TiGeO4 in Cmmm, no. 65, 1 + 1 superlattice by PBEsol -> strong-absorption edge at α = 10 × 10⁴ cm⁻¹ 3.223 eV, reflectance (589 nm) 20.24 %, imaginary refractive index (589 nm) 0.085, refractive index at a wavelength of 193 nm 2.288
Al2SbAs in Cmmm, 3 + 3 superlattice by HSE06 -> strong-absorption edge at α = 10 × 10⁴ cm⁻¹ 2.892 eV, reflectance (589 nm) 28.36 %, refractive index at a wavelength of 589 nm 3.278, imaginary refractive index (589 nm) 0.042, refractive index at a wavelength of 193 nm 1.444, imaginary refractive index (193 nm) 2.696
AlGaS2Te in Imm2, no. 44, 1 + 1 superlattice by DSH -> strong-absorption edge at α = 10 × 10⁴ cm⁻¹ 4.028 eV, reflectance (589 nm) 17.04 %, refractive index at a wavelength of 589 nm 2.406, imaginary refractive index (589 nm) 0.000, refractive index at a wavelength of 193 nm 2.774, imaginary refractive index (193 nm) 1.639
post-perovskite magnesium metagermanate by PBEsol -> strong-absorption edge at α = 10 × 10⁴ cm⁻¹ 4.423 eV, reflectance (589 nm) 12.24 %, refractive index at a wavelength of 589 nm 2.076, imaginary refractive index (589 nm) 0.000, refractive index at a wavelength of 193 nm 2.350, imaginary refractive index (193 nm) 0.365; vs experimental value: MgGeO3 (phase not stated): refractive index 1.755 (at 589 nm, middle principal value)